amorphous SiO2 with 4.1 OH per nm², etch step (*O)3Si(OH) + HF(g) + NH3(g) → (*O)2SiF(OH) + *OH + NH3(g) (HF breaking the Si-O back bond, with NH3 as the proton's relay), at a site where one Si atom starts bonded to O at 1.59, O at 1.61, O at 1.64, O at 1.65 Å, 1.45 nm² cell
functional: ωB97M-V//r2SCAN+rVV10 with a CCSD(T) cluster correction
remark: r2SCAN+rVV10 missed its lab check on barriers; one patch of a glass that a learned potential made; one site of one small amorphous model; the surface is metastable, as it has a lower form
intrinsic activation energy (relative to the adsorbed reactant): 0.79 eV
relative energy of the transition state, with the separated reactants as zero: -0.76 eV
transition-state energy relative to the adsorbed products: 1.32 eV
overall energy barrier, desorption included (largest energy rise from any state to any later state): 0.80 eV